HSE06 gives neutral P<sub>Sb</sub> (next to 4 Ga) in Ga<sub>5</sub>AlP<sub>2</sub>Sb<sub>4</sub> (space group No. 1) (24-site supercell) a computed largest eigenvalue gap in the neighborhood of the Fermi level of 1.085 eV and a computed ε(lowest unoccupied) − ε(highest occupied) of 1.085 eV.